Ta2Co2AlSb (I-42d), at 300 K | r²SCAN | lattice thermal conductivity within one 100 nm grain (a) 9.2 W/(m K) | lattice thermal conductivity within one 100 nm grain (b) 9.2 W/(m K) | lattice thermal conductivity within one 100 nm grain (c) 7.0 W/(m K)